Simulation summary

Calculations on gaseous Ni(PF3)3⁻ (doublet, anion of: tris(trifluorophosphine)nickel) with ωB97X-D3(BJ) yield a zero-point energy of 0.831 eV.